CdZnTe2 in P3m1
functional: DFT-PBE
mean atomic volume: 33 Å3/atom

Ta3Zr2NbN3 in Cm
functional: DFT-r2SCAN
mean atomic volume: 14 Å3/atom